We ran DFT (r2SCAN) on a Hg dopant on a Ga site in tetragonal ZnGa2Se4 in P-42m, tetragonal (1 in 8) and found that its lattice parameter along the a axis is 5.509 Å, its length of lattice vector c is 5.621 Å, its mean dopant-site bond length (CN = 4) is 2.640 Å and its volume change per atom is 1.532 %.
We ran r2SCAN+rVV10 on Bi substituting for Se (site 3 of 3) in Cs2La2SSe3 in P3m1 (1 in 12) and found that its theoretical widest band gap in the vicinity of the Fermi level is 1.266 eV and its theoretical energy of the lowest unoccupied state relative to the highest occupied state is 0.000 eV.
We ran DFT (PBEsol) on a (101) slab of tetragonal CaTaGe in P4/nmm, tetragonal (3.6 Å film) and found that its surface energy per unit area is 1.71 J m⁻².
We ran DFT (PBEsol) on an Al dopant on a B site in tetragonal Sc2Rh5GaB2 in P4/mbm, tetragonal (1 in 8) and found that its average DOS within approximately ±0.4 eV of the Fermi level is 0.313 states/eV per atom.
We ran DFT (r2SCAN) on TaNO in I41md and found that its elastic constant C44 is 49.72 GPa, its isotropic Poisson ratio (VRH) is 0.349, its vL (polycrystal) is 6.018 km/s, its transverse wave speed cT in a polycrystalline solid is 2.895 km/s and its Debye temperature from elastic wave velocities is 410.5 K.
When a neutral Al vacancy defect (site 5 of 9) in triclinic Pt4NiCuAl9 in P1, triclinic (45-atom cell, from the pure elements) is calculated with DFT (PBEsol), the E_form is 2.55 eV.
We ran DFT (r2SCAN) on L12 Ni3Fe and found that its average DOS within approximately ±0.4 eV of the Fermi level is 0.546 states/eV per atom, its electron spin polarization in an energy window around EF is -55.21 % and its maximum site-projected spin moment is 3.304 μ_B. Experiment gives it an ordered moment of 2.97 μB (Cu3Au type, for Fe, ordered, neutron diffraction).
When a (10-10) film of Y3Pt2AuZn3 (about 13 Å thick, with La for the outermost Y) is calculated with hybrid DFT (HSE06), the theoretical energy gap is 0.00 eV.
We ran hybrid DFT (HSE06) on a (111) slab of cubic VRu3 in Pm-3m, cubic (8.7 Å film) and found that its average DOS within approximately ±0.2 eV of the Fermi level is 0.710 states/eV per atom.
We ran DFT (LDA) on tetragonal Ti3Se2 in I4/mmm, tetragonal and found that its average DOS within approximately ±0.4 eV of the Fermi level is 0.673 states/eV per atom.
We ran r2SCAN+rVV10 on a Pd dopant on a Mn site in AlB2-type MnB2 in P6/mmm, hexagonal (1 in 8) (remark: not the ground state) and found that its substitution energy E_sub is 2.36 eV.
When a (11-20) slab of hexagonal YTlSSe in P63mc, hexagonal (8.0 Å film) is calculated with TM, the E_vac − E_CBM is 2.52 eV.
We ran DFT (r2SCAN) on a Mg dopant on a Ca site (next to 8 Au, 4 Bi and 2 Ca) in hexagonal Ca2Au3Bi in P6/mmm, hexagonal (12.5% Mg) (remark: doubtful: a reported test of magnetic order or of stability may not show what is said of it) and found that its mean dopant-site bond length (CN = 14) is 3.297 Å.
We ran DFT (r2SCAN) on tetragonal ZrCo2As2 in P4/nmm, tetragonal and found that its magnetic moment per atom is 0.14 Bohr magnetons per atom.
We ran TASK on a (110) slab of full-Heusler TiRu2Ge (6.4 Å film) (remark: doubtful) and found that its average DOS within approximately ±0.2 eV of the Fermi level is 0.624 states/eV per atom.
We ran DFT (PBEsol) on W substituting for Al (11-fold site) in Pt2Al3 in P-3m1 (1 in 27) and found that its substitution energy E_sub is 3.39 eV.